Computed values

GaP [#216], Cu interstitial at the P-core 30° Shockley partial dislocation, Burgers vector 1/6⟨112⟩, line along ⟨110⟩, glide plane (111), core structure: glide set, with its core atoms paired along the line, one defect per 15.4 Å of line; r²SCAN; distance from Cu to its nearest atom (in the bulk, charge +1) 2.39 Å; Löwdin charge of Cu (in the bulk, charge +1) 0.88 e
InP [#216], Cu interstitial at the In core of the perfect 60° dislocation, Burgers vector 1/2⟨110⟩, line along ⟨110⟩, glide plane (111), core structure: glide set, with a 5/7 ring and a single period, one defect per 16.7 Å of line; r²SCAN; distance from Cu to its nearest atom (in the bulk, charge +1) 2.38 Å; Löwdin charge of Cu (in the bulk, charge +1) 0.81 e